Calculated properties

GGA-PBEsol run on tetragonal AgPd2Ge (P4/mmm) finished: ρ = 10.81 g/cc, ⟨d_NN⟩ = 2.743 angstrom, unit-cell edge length a = 4.025 angstrom, cell parameter along the c axis = 3.728 angstrom, avg. NN distance at the Ge site (12 neighbors) = 2.778 angstrom
r2SCAN0 run on trigonal Ga3Ba3Si2SbO14 (P321) finished: computed band gap = 6.49 eV
vdW-DF-cx run on Os3Al (Fm-3m) finished: density of states within about 0.2 eV of the Fermi energy = 1.051 states/eV per atom, Fermi-surface average of v_F = 2.561 10⁵ m/s
vdW-DF3-opt2 run on hexagonal PbRhSc3Y3Si (P-6), (0001) in-plane biaxial strain of -3.6% (remark: doubtful: the average over energy may be far from the value at the Fermi level itself, and can even change the other way) finished: density of states within about 0.2 eV of the Fermi energy = 1.034 states/eV per atom
GGA-PBEsol run on trigonal Al2BN2As (P3m1) finished: mean atomic volume = 12.0 Å^3/atom
GGA-PBEsol run on orthorhombic HgPt2Ca2 (Immm), constrained to the Ca2Pt2Zn lattice finished: Debye temperature from elastic constants = 210.2 K
PET-MAD-S 1.6 (machine-learned potential) run on tetragonal GaAlPt2Ca (P4/nmm), constrained to the CaPt2AlSi lattice finished: C44 = 36.00 GPa, Poisson's ratio (Voigt–Reuss–Hill average) = 0.402, longitudinal wave velocity of the polycrystalline aggregate = 3.905 km s⁻¹, polycrystalline transverse sound velocity = 1.583 km s⁻¹, Debye temperature from elastic constants = 203.4 K
SevenNet-l3i5 (machine-learned potential) run on HfZrSi2O8 (Pm) finished: mean atomic volume = 11.0 Å^3/atom
PBEsol+DMFT run on tetragonal GaNi2Mn (P4/mmm) finished: largest local d moment surviving at long times in the paramagnet = 3.384 μB, max. instantaneous d moment = 3.560 μB
GGA-PBEsol run on Ta2Co2Al (P4/mbm), -1.5% biaxial strain in the (001) plane finished: density of states within about 0.2 eV of the Fermi energy = 0.622 states/eV per atom, average in-plane stress (σ_xx + σ_yy)/2 (tensile > 0) = -3.858 GPa
SevenNet-l3i5 (machine-learned potential) run on Ta2Pt2AlIn (P-4m2) finished: mean atomic volume = 19.7 Å^3/atom
PET-OMat-S (machine-learned potential) run on rhombohedral Sn3Pb4Se2Te5 (R3m) (remark: without LO-TO splitting) finished: top zone-centre optical mode = 137 cm⁻¹
TPSS run on C14 Co2Ta (P63/mmc) finished: density of states within about 0.4 eV of the Fermi energy = 1.402 states/eV per atom
M06-HF run on tetragonal CdPbF4 (P4/mmm), under an applied pressure of 20 GPa finished: computed band gap = 11.78 eV
rMS-RPBEl run on hexagonal TiC (P63/mmc), under an applied pressure of 4 GPa finished: density of states within about 0.2 eV of the Fermi energy = 0.247 states/eV per atom, Fermi-surface average of v_F = 4.466 10⁵ m/s
HSE run on rhombohedral Mo5Ta3 (R32) finished: density of states within about 0.2 eV of the Fermi energy = 0.615 states/eV per atom
SCAN run on Sr2FeTaO6 (Fm-3m) finished: highest spin moment of any atom = 4.156 μB
r²SCAN run on NbWPt6 (P4/mmm) finished: formation energy per atom = -0.28 eV atom⁻¹
GGA-PBEsol run on hexagonal RuMnP (P-62m) (remark: not the ground state; without LO-TO splitting) finished: top zone-centre optical mode = 424 cm⁻¹
r²SCAN run on cubic Al4Ni3CoMn8 (P-43m) (remark: doubtful: the cells may be in different spin or electronic states, so their differences needn't come from the stated change) finished: density of states within about 0.4 eV of the Fermi energy = 0.834 states/eV per atom, DOS spin polarization near E_F = -52.04 %, highest spin moment of any atom = 3.463 μB
r²SCAN run on trigonal B6PBi3Sb2 (P3m1), +1.6% uniaxial deformation along [1-100] finished: mean atomic volume = 18.5 Å^3/atom
GGA-PBEsol run on ZrRuCoIn (F-43m) finished: ρ = 9.710 g/cc, ⟨d_NN⟩ = 2.729 angstrom, unit-cell edge length a = 6.303 angstrom, avg. NN distance at the In site (8 neighbors) = 2.729 angstrom
MACE-MPA-0 (machine-learned potential) run on orthorhombic Au2V (Cmcm) finished: formation energy per atom = 0.02 eV atom⁻¹
GGA-PBEsol run on La3YSc2O6 (C2/m), +1% uniaxial strain along [001] finished: mean atomic volume = 19.5 Å^3/atom